Simulation summary

Ti2AuAg in Pmma was studied in PBEsol, where its heat of formation equals -0.28 eV atom⁻¹.
BaAgNiAl5 in C2/c was studied in PBEsol, where its heat of formation equals -0.35 eV atom⁻¹.
CoCuAl in F-43m was studied in SOGGA, where its heat of formation equals 0.28 eV atom⁻¹.
Within SG4, Au4AgIn in Cmmm is found to have a heat of formation of -0.09 eV atom⁻¹.